Computed values

Q: What does r²SCAN give for Ni₃RuSi₂ (nickel ruthenium silicide) in P2₁/m (spin-orbit: if heavy)?
A: The logarithmic moment ω_log of the Eliashberg spectral function at the r2SCAN level, after any spin-orbit correction is 20.4 meV and the electron–phonon coupling constant times mean square phonon energy (r2SCAN, including any spin–orbit correction) is 205 meV².

Task: estimate the r²SCAN result for intermetallic La₂PdGa₃ in Pmc2₁ (spin-orbit: if heavy).
Answer: logarithmic moment ω_log of the Eliashberg spectral function at the r2SCAN level, after any spin-orbit correction 9.3 meV, defect-free London length λ_L calculated with r2SCAN, including the spin-orbit correction if any 105 nm, ξ_0 (clean limit, r2SCAN + any SOC correction) 69 nm, relative spread of the superconducting gap over the Fermi surface (r2SCAN, with any SOC correction) 22 % and λ × mean-squared phonon energy 95.2 meV²

Task: estimate the r²SCAN result for intermetallic NdRhCu in Pnma (spin-orbit: if heavy).
Answer: logarithmic moment ω_log of the Eliashberg spectral function at the r2SCAN level, after any spin-orbit correction 10.6 meV and electron–phonon coupling constant times mean square phonon energy (r2SCAN, including any spin–orbit correction) 45 meV²

Q: What does r²SCAN give for intermetallic Sr₂ZnAl in Amm2 (spin-orbit: if heavy)?
A: The logarithmic moment ω_log of the Eliashberg spectral function at the r2SCAN level, after any spin-orbit correction is 11.1 meV and the electron–phonon coupling constant times mean square phonon energy (r2SCAN, including any spin–orbit correction) is 78 meV².

Task: estimate the r²SCAN result for Ho₃N₂Se in P3̄m1 (spin-orbit: if heavy).
Answer: logarithmic moment ω_log of the Eliashberg spectral function at the r2SCAN level, after any spin-orbit correction 24.8 meV and electron–phonon coupling constant times mean square phonon energy (r2SCAN, including any spin–orbit correction) 301 meV²

Task: estimate the r²SCAN result for ZrGeSi in Cmcm (spin-orbit: if heavy).
Answer: logarithmic moment ω_log of the Eliashberg spectral function at the r2SCAN level, after any spin-orbit correction 22.4 meV and λ × mean-squared phonon energy 140 meV²

Task: estimate the r²SCAN result for intermetallic BaCa₆Mg₆ in R3m (spin-orbit: if heavy).
Answer: logarithmic moment ω_log of the Eliashberg spectral function at the r2SCAN level, after any spin-orbit correction 11.8 meV, electron–phonon coupling constant times mean square phonon energy (r2SCAN, including any spin–orbit correction) 71 meV² and pair-breaking current density in the absence of defects 0.00 MA/cm²

Task: estimate the r²SCAN result for intermetallic CaIn in Pm3̄m (spin-orbit: if heavy).
Answer: logarithmic moment ω_log of the Eliashberg spectral function at the r2SCAN level, after any spin-orbit correction 6.3 meV, defect-free London length λ_L calculated with r2SCAN, including the spin-orbit correction if any 39 nm, ξ_0 (clean limit, r2SCAN + any SOC correction) 1213 nm, electron–phonon coupling constant times mean square phonon energy (r2SCAN, including any spin–orbit correction) 54 meV² and pair-breaking current density in the absence of defects 5.6 MA/cm²

Task: estimate the r²SCAN result for BaAg₄Ge₂ (barium silver germanide) in R3̄m (spin-orbit: if heavy).
Answer: logarithmic moment ω_log of the Eliashberg spectral function at the r2SCAN level, after any spin-orbit correction 2.0 meV, defect-free London length λ_L calculated with r2SCAN, including the spin-orbit correction if any 65 nm, ξ_0 (clean limit, r2SCAN + any SOC correction) 238 nm, relative spread of the superconducting gap over the Fermi surface (r2SCAN, with any SOC correction) 72 %, electron–phonon coupling constant times mean square phonon energy (r2SCAN, including any spin–orbit correction) 52 meV² and pair-breaking current density in the absence of defects 10 MA/cm²

Task: estimate the r²SCAN result for Mo₃Al₂Si₄ (molybdenum aluminum silicide) in C222 (spin-orbit: if heavy).
Answer: logarithmic moment ω_log of the Eliashberg spectral function at the r2SCAN level, after any spin-orbit correction 29.3 meV, defect-free London length λ_L calculated with r2SCAN, including the spin-orbit correction if any 96 nm, ξ_0 (clean limit, r2SCAN + any SOC correction) 567 nm and electron–phonon coupling constant times mean square phonon energy (r2SCAN, including any spin–orbit correction) 420 meV²

Task: estimate the r²SCAN result for intermetallic TiGaAl₂ in P4/mmm (spin-orbit: if heavy).
Answer: logarithmic moment ω_log of the Eliashberg spectral function at the r2SCAN level, after any spin-orbit correction 24.4 meV, defect-free London length λ_L calculated with r2SCAN, including the spin-orbit correction if any 39 nm, ξ_0 (clean limit, r2SCAN + any SOC correction) 1021 nm, relative spread of the superconducting gap over the Fermi surface (r2SCAN, with any SOC correction) 95 % and λ × mean-squared phonon energy 316 meV²

Q: What does r²SCAN give for intermetallic MgAgIn₂ in P4/mmm (spin-orbit: if heavy)?
A: The logarithmic moment ω_log of the Eliashberg spectral function at the r2SCAN level, after any spin-orbit correction is 7.7 meV, the defect-free London length λ_L calculated with r2SCAN, including the spin-orbit correction if any is 27 nm, the ξ_0 (clean limit, r2SCAN + any SOC correction) is 1357 nm and the λ × mean-squared phonon energy is 69 meV².

Q: What does r²SCAN give for Al₂Ti₄CO in P3̄m1 (spin-orbit: if heavy)?
A: The logarithmic moment ω_log of the Eliashberg spectral function at the r2SCAN level, after any spin-orbit correction is 27.6 meV, the defect-free London length λ_L calculated with r2SCAN, including the spin-orbit correction if any is 82 nm, the ξ_0 (clean limit, r2SCAN + any SOC correction) is 1537 nm and the electron–phonon coupling constant times mean square phonon energy (r2SCAN, including any spin–orbit correction) is 414 meV².

Task: estimate the r²SCAN result for MoGeAs in C2/m (spin-orbit: if heavy).
Answer: logarithmic moment ω_log of the Eliashberg spectral function at the r2SCAN level, after any spin-orbit correction 20.6 meV and electron–phonon coupling constant times mean square phonon energy (r2SCAN, including any spin–orbit correction) 81 meV²

Q: What does r²SCAN give for CaTi2N3 in P-3m1 (spin-orbit: if heavy)?
A: The logarithmic moment ω_log of the Eliashberg spectral function at the r2SCAN level, after any spin-orbit correction is 29.0 meV, the defect-free London length λ_L calculated with r2SCAN, including the spin-orbit correction if any is 68 nm, the ξ_0 (clean limit, r2SCAN + any SOC correction) is 30 nm, the relative spread of the superconducting gap over the Fermi surface (r2SCAN, with any SOC correction) is 22 %, the electron–phonon coupling constant times mean square phonon energy (r2SCAN, including any spin–orbit correction) is 1086 meV² and the pair-breaking current density in the absence of defects is 72.5 MA/cm².

Q: What does r²SCAN give for ZrNbGa in P63/mmc (spin-orbit: if heavy)?
A: The logarithmic moment ω_log of the Eliashberg spectral function at the r2SCAN level, after any spin-orbit correction is 18.4 meV and the electron–phonon coupling constant times mean square phonon energy (r2SCAN, including any spin–orbit correction) is 135 meV².